compound & space group & system & theory & remark & result \\
\hline
rock-salt InSe & Fm-3m & +2.25% biaxial strain parallel to (001) & r2SCAN & doubtful: the k-mesh, or the interpolation on it, may be too coarse & strain energy 4.481 meV atom⁻¹; mean in-plane normal stress in the tension-positive convention 1.076 GPa \\
B3N2P & I-4m2 & +4.5% uniaxial strain along [100], other dimensions held & GFN1-xTB (tight binding) & - & strain energy 27.55 meV atom⁻¹; stress along the uniaxial loading direction (positive for tension) 23.82 GPa \\
MgO2 & Pa-3 & -4.5% biaxial strain parallel to (001) & GAM & - & strain energy 37.77 meV atom⁻¹; mean in-plane normal stress in the tension-positive convention -14.38 GPa \\
MgZnTe2 & Pmc21 & +1.2% biaxial strain in the (100) plane & r2SCAN & - & strain energy 2.176 meV atom⁻¹; mean in-plane normal stress in the tension-positive convention 0.928 GPa \\